At the r²SCAN+U level, VBO4 [I-4] (element: O) shows a surface oxygen vacancy formation energy of 3.37 eV.